Calculated properties

r2SCAN+U+rVV10 run on tetragonal CoSnWO6 (space group P-421m) (remark: the magnetic order is undecided) finished: net spin moment = 0.33 μB/atom
DFT-PBEsol run on Co8Sn (space group I4/mmm) finished: net spin moment = 1.24 μB/atom